First-principles data

1. trigonal ordered Ga0.5Al0.5BN2 (P3m1, #156): r2SCAN+rVV10 DOS within ~0.2 eV of EF 0.329 states/eV per atom
2. LiTlGe (P63mc): DFT-r2SCAN DOS within ~0.2 eV of EF 0.120 states/eV per atom
3. NbAlN2 (P-3m1), +2.4% biaxial strain in the (0001) plane: DFT (LDA) DOS within ~0.2 eV of EF 0.286 states/eV per atom, mean magnitude of the group velocity on the Fermi surface 4.404 10⁵ m/s, strain energy per atom 21.35 meV/atom, average in-plane normal stress (+ tensile, − compressive) 14.63 GPa
4. trigonal WReSSe3 (P3m1, #156): PBE+D3(BJ) DOS within ~0.2 eV of EF 0.473 states/eV per atom